DFT results

Task: estimate the r²SCAN+rVV10 with HSE06 band edges result for P63/mmc Zr3Al3C5(0001) on P-4m2 AlInAs2(112) [zincblende (110)] (remark: this method failed a lab check: a barrier's change between two metals on one substrate).
Answer: electron barrier 0.99 eV and hole barrier 0.41 eV

Q: What does r²SCAN+rVV10 with HSE06 band edges give for a Sb₂Te(0001)/K₂SiF₆(111) Schottky contact (remark: this method failed a lab check: a barrier's change between two metals on one substrate)?
A: The electron barrier is 4.52 eV and the hole barrier is 5.68 eV.

Q: What does r²SCAN with HSE06 band edges give for the Ir/F-terminated diamond(110) interface (remark: this method failed its lab check)?
A: The electron barrier is 1.96 eV and the hole barrier is 3.33 eV.

Q: What does r²SCAN+rVV10 with HSE06 band edges give for a CoSi(111)/BaPdS₂(110) Schottky contact (remark: this method failed a lab check: a barrier's change between two metals on one substrate)?
A: The electron barrier is 0.14 eV and the hole barrier is 1.06 eV.

Q: What does r²SCAN+rVV10 with HSE06 band edges give for a MoC(101̄0)/RbErO₂(0001) Schottky contact (remark: this method failed a lab check: a barrier's change between two metals on one substrate; 4f levels left out)?
A: The electron barrier is 4.37 eV and the hole barrier is 0.72 eV.

Task: estimate the r²SCAN with HSE06 band edges result for the YPt₃/AlGaN₂(0001) interface (remark: this method failed its lab check).
Answer: electron barrier 2.07 eV and hole barrier 2.11 eV

Task: estimate the r²SCAN+rVV10 with HSE06 band edges result for a Sb₂Te(0001)/ZnTe(111)B Schottky contact (remark: this method failed a lab check: a barrier's change between two metals on one substrate).
Answer: electron barrier 1.30 eV and hole barrier 0.73 eV

Task: estimate the r²SCAN+rVV10 with HSE06 band edges result for a ScAl₃(110)/AlGaAs₂(100) [zincblende (110)] Schottky contact (remark: this method failed a lab check: a barrier's change between two metals on one substrate).
Answer: electron barrier 1.11 eV and hole barrier 0.64 eV

Task: estimate the r²SCAN result for F_i at the TiC(111)/4H-SiC(0001) interface (3.05×10¹⁴ atoms/cm²) (remark: the cell has a built-in field; a lone dopant may differ; an idealized interface; this method failed its lab check on Si and Ge).
Answer: electron barrier 0.74 eV and hole barrier 1.86 eV

Q: What does r²SCAN with HSE06 band edges give for the Hf₂Au/O-terminated diamond(001) interface (remark: this method failed its lab check)?
A: The electron barrier is 3.44 eV and the hole barrier is 1.85 eV.

Task: estimate the r²SCAN result for chlorine at an interfacial interstitial position in the NiSi(100)/Si(111) contact (1.3×10¹⁴ atoms/cm²) (remark: another sort of site lies lower; a lone dopant may differ; an idealized interface; this method failed its lab check).
Answer: electron barrier 0.43 eV and hole barrier 0.34 eV

Task: estimate the r²SCAN+rVV10 with HSE06 band edges result for single-layer phosphorene supported on Ru(0001) (remark: the sheet didn't stay whole; this method failed a lab check: a barrier's change between two contacts, against spectra).
Answer: electron barrier 0.574 eV and hole barrier 0.943 eV

Q: What does r²SCAN with HSE06 band edges give for the Ni₂Ge/AlSb(001) interface (remark: this method failed a lab check: a barrier's change between two contacts on one III–V crystal; this method failed a lab check: a barrier's change between two nitrides or other such compounds on Si or Ge)?
A: The electron barrier is 0.93 eV and the hole barrier is 0.65 eV.

Task: estimate the r²SCAN with HSE06 band edges result for PdSi on 4H-SiC(000-1) (remark: this method failed its lab check).
Answer: electron barrier 1.81 eV and hole barrier 1.32 eV

Task: estimate the r²SCAN+rVV10 with HSE06 band edges result for an YIr₂(111)/RuTe₂(111) Schottky contact (remark: this method failed a lab check: a barrier's change between two metals on one substrate).
Answer: electron barrier -0.24 eV and hole barrier 0.94 eV

Task: estimate the r²SCAN+rVV10 with HSE06 band edges result for P4/mmm SrNb4O6(001) on Pm-3m RbCaF3(100) (remark: this method failed a lab check: a barrier's change between two metals on one substrate).
Answer: electron barrier 0.76 eV and hole barrier 7.96 eV